We ran DFT (PBEsol) on intermetallic Ti₄MnRh₃ (P4/mmm) (remark: without LO-TO splitting) and found that its ω_max(Γ) is 347 cm^-1.
We ran DFT (PBEsol) on Ba2Zn2O2SeTe (P3m1) (remark: without LO-TO splitting) and found that its ω_max(Γ) is 570 cm^-1.